First-principles data

crystal	space group	case	theory	remark	result
Sc3Ir2CoSn3	P-62m, hexagonal	Nb replacing Sc, 1 in 9	r²SCAN+rVV10	-	spin polarisation in the vicinity of the Fermi level -18.39 %
gamma-GdH3	-	neutral missing Gd atom, 24-atom cell	HSE06 hybrid DFT	doubtful	spin polarisation in the vicinity of the Fermi level 19.57 %
Mn3Co7	P4/mmm, tetragonal	-	HSE06 hybrid DFT	not the ground state; doubtful	spin polarisation in the vicinity of the Fermi level -45.76 %
CoCu2Al4	Cm	(010) surface, 4.1 Å film	DFT-LDA	doubtful	spin polarisation in the vicinity of the Fermi level -27.70 %
Au5Sn	R32	Mn substituting for Au (next to 9 Au and 3 Sn), 1 in 20	HSE12	-	spin polarisation in the vicinity of the Fermi level -7.91 %; largest atomic spin magnetic moment 4.662 μB
Fe2PtPdNi2	P4/mmm, tetragonal	(110) slab, 3.7 Å film	HISS	doubtful	spin polarisation in the vicinity of the Fermi level 5.53 %
Mg15Co	P-6m2, hexagonal	Zn replacing Mg (site 5 of 5), 1 in 45	DFT-LDA	-	spin polarisation in the vicinity of the Fermi level -24.03 %; largest atomic spin magnetic moment 0.852 μB
NaOsOCl4	C2/m, monoclinic	sheet, 1 layer	r²SCAN+D3(BJ)	doubtful	spin polarisation in the vicinity of the Fermi level -48.57 %; largest atomic spin magnetic moment 0.329 μB
Mn2Fe3Pd3Ni2	P4mm, tetragonal	(110) slab, 5.7 Å film	HSEsol	not the ground state; doubtful	spin polarisation in the vicinity of the Fermi level 1.77 %
L10 AuCu	-	Co replacing Cu, 1 in 16	DFT (PBEsol)	doubtful	spin polarisation in the vicinity of the Fermi level -27.38 %
CuPtF6	P-31c, trigonal	neutral native Pt interstitial, 48-atom cell	r2SCAN meta-GGA	doubtful	spin polarisation in the vicinity of the Fermi level -99.80 %; net spin magnetisation per cell 6 μB
VIrCoAl	F-43m, cubic	neutral Ir-on-Al antisite, 32-atom cell	r²SCAN+rVV10	doubtful: the average over energy may be far from the value at the Fermi level itself, and can even change the other way	spin polarisation in the vicinity of the Fermi level 54.72 %
HfTi3VN5	R3m, rhombohedral	Fe replacing vanadium, 1 in 4	r2SCAN meta-GGA	-	spin polarisation in the vicinity of the Fermi level 8.41 %
VTe5	Cmcm, orthorhombic	-	r²SCAN+D3(BJ)	doubtful	spin polarisation in the vicinity of the Fermi level 47.09 %
LaCeNi2Bi2	P-4m2, tetragonal	-	DFT (PBEsol)	-	spin polarisation in the vicinity of the Fermi level 56.95 %; alloy formation enthalpy from the F-43m parent compounds LaNiBi and CeNiBi 6.696 meV atom⁻¹
CoAgCu4	P4mm, tetragonal	(110) slab, 5.5 Å film	HSE06 hybrid DFT	doubtful	spin polarisation in the vicinity of the Fermi level 10.72 %
Ba3Cr2O8	R-3m, rhombohedral	La replacing Ba (6-fold site), 1 in 6	r2SCAN meta-GGA	-	spin polarisation in the vicinity of the Fermi level 99.97 %; net spin magnetisation per cell 5 μB; largest atomic spin magnetic moment 1.247 μB
Ni2AuZn	-	(100) film, about 8 Å thick (on the ordered crystal's own axes), with Cu for the outermost Au	HSE12s	-	spin polarisation in the vicinity of the Fermi level -5.17 %; largest atomic spin magnetic moment 1.038 μB
Mo2V2S7Te	P3m1, trigonal	neutral Te-on-S antisite (site 6 of 7), 36-atom cell	r²SCAN+D3(BJ)	-	spin polarisation in the vicinity of the Fermi level -36.28 %; net spin magnetisation per cell 5.567 μB; largest atomic spin magnetic moment 0.970 μB
cubic perovskite SrFeO3	Pm-3m	Al substituting for Fe, 1 in 8	DFT (PBEsol)	doubtful	spin polarisation in the vicinity of the Fermi level -37.52 %
L12 MnPt3	Pm-3m	Pb substituting for Mn, 1 in 8	HSE06 hybrid DFT	-	spin polarisation in the vicinity of the Fermi level 10.32 %; net spin magnetisation per cell 36.1 μB; largest atomic spin magnetic moment 4.351 μB
Ca6VO8	Fm-3m, cubic	-	rev-vdW-DF2+U	-	spin polarisation in the vicinity of the Fermi level 100 %; largest atomic spin magnetic moment 1.070 μB
Ag2MnAlS4	I-4, tetragonal	neutral missing Ag atom (site 2 of 2), 32-atom cell	r²SCAN+rVV10	-	spin polarisation in the vicinity of the Fermi level 91.87 %; net spin magnetisation per cell 15 μB; largest atomic spin magnetic moment 3.915 μB
Pt4Cu	C2/m, monoclinic	Fe replacing Cu, 1 in 6	DFT (PBEsol)	-	spin polarisation in the vicinity of the Fermi level -3.62 %; net spin magnetisation per cell 4.618 μB; largest atomic spin magnetic moment 3.189 μB
GdCu2Ge2	I4/mmm, tetragonal	(100) slab, 4.0 Å film	HSE03	-	spin polarisation in the vicinity of the Fermi level -6.44 %; largest atomic spin magnetic moment 7.128 μB
Co3PdNi2	P4/mmm, tetragonal	(110) slab, 3.5 Å film	HISS	-	spin polarisation in the vicinity of the Fermi level 69.40 %
Sr2NiZn2P3	P6_3/mmc, hexagonal	Ba replacing Sr, 1 in 12	r2SCAN meta-GGA	doubtful	spin polarisation in the vicinity of the Fermi level -22.77 %; net spin magnetisation per cell 1.812 μB
TiBiAl2O6	R3, rhombohedral	Hf replacing Ti, 1 in 4	r2SCAN meta-GGA	-	spin polarisation in the vicinity of the Fermi level 97.22 %; net spin magnetisation per cell 4 μB; largest atomic spin magnetic moment 1.001 μB
NiCu	Pnma	(100) surface, 10.5 Å film	r2SCAN meta-GGA	doubtful	spin polarisation in the vicinity of the Fermi level -61.99 %
TiTaV2O6	R3, rhombohedral	W replacing vanadium (site 1 of 2), 1 in 8	r2SCAN meta-GGA	-	spin polarisation in the vicinity of the Fermi level -27.51 %; net spin magnetisation per cell 19 μB; largest atomic spin magnetic moment 2.162 μB
InBi	P4/nmm, tetragonal	Mn replacing In, 1 in 16	BLYP	-	spin polarisation in the vicinity of the Fermi level 4.49 %; net spin magnetisation per cell 4.223 μB; largest atomic spin magnetic moment 4.263 μB
Nb2WReSe8	Pmm2, orthorhombic	Bi replacing Re, 1 in 4	r²SCAN+D3(BJ)	-	spin polarisation in the vicinity of the Fermi level -31.76 %